DFT results

Task: estimate the transition-state theory on rev-vdW-DF2//r²SCAN+rVV10 result for the reaction C5H9O2* + H2 → tBuCOOH + H* at a full inhibitor layer of pivalic acid (bound by tBuCOOH → C5H9O2* + ½ H2; 3.9 per nm²) on clean (100) surface of TiN (surface cell area 1.78 nm², p = 10 Pa) (remark: r2SCAN+rVV10 missed its lab check on layers' densities and losses; a higher saddle may lie on the way; the reference surface relaxed to a lower form).
Answer: Arrhenius activation energy of the reaction from the adsorbed state at 250 °C 1.90 eV, common logarithm of the forward reaction rate coefficient (per second, from the adsorbed state) at 250 °C -6.4, lg(k_rev/s⁻¹), T = 250 °C 12.8 and log10 of the reactive sticking probability at 250 °C -20.0

Task: estimate the transition-state theory on optB88-vdW//r²SCAN+rVV10 result for the reaction O-H* + MoOCl4 → O-MoOCl3* + HCl on monoclinic HfO₂(001) after amination to coverages of 3.8 nm⁻² bridging NH₂ and 3.8 nm⁻² bridging OH (surface cell area 1.06 nm², p = 10 Pa) (remark: r2SCAN+rVV10 missed its lab check on sticking probabilities; a higher saddle may lie on the way; an unconfirmed saddle; from a constrained structure, not a true saddle; the slab has a lower form; with estimated vibrations).
Answer: Arrhenius activation energy of the reaction from the adsorbed state at 250 °C 0.08 eV, common logarithm of the forward reaction rate coefficient (per second, from the adsorbed state) at 250 °C 12.1 and log10 of the reactive sticking probability at 250 °C 0.0